Q: What does hybrid DFT (HSE06) give for Al6N3P2As (Pmm2) (at 16 GPa)?
A: The average DOS within approximately ±0.4 eV of the Fermi level is 0.072 states/eV per atom.

Q: What does hybrid DFT (HSE06) give for SnVPt2Se8 (P2/m)?
A: The average DOS within approximately ±0.4 eV of the Fermi level is 0.214 states/eV per atom, the electron spin polarization in an energy window around E_F is 32.76 % and the largest atomic spin magnetic moment is 1.846 Bohr magnetons.